Simulation summary

At the self-consistent phonons (a learned potential corrected by r2SCAN+U, on DFT's structure as the potential relaxed it when warm) level, CsFeO2 (space group I-42d) (temperature: 300) shows a static ω_min in the supercell (SCPH, 300 K, r2SCAN+U-corrected MLIP) of -25 cm-1, a static ω of the softest unit-cell-doubling mode (SCPH, T = 300 K, ML potential corrected to r2SCAN+U) of -24 cm-1, a lowest zone-center optical mode's static frequency at 300 K from SCPH with an MLIP corrected to r2SCAN+U of 27 cm-1, a lowest optical phonon frequency at Γ in the static limit, provided the mode is polar (SCPH, 300 K, r2SCAN+U-corrected MLIP) of 27 cm-1, a degree of anharmonicity σ at 300 K (SCPH, potential corrected to r2SCAN+U) of 0.31 and a degree of anharmonicity σ at 300 K excluding zero-point motion (SCPH, potential corrected to r2SCAN+U) of 0.33.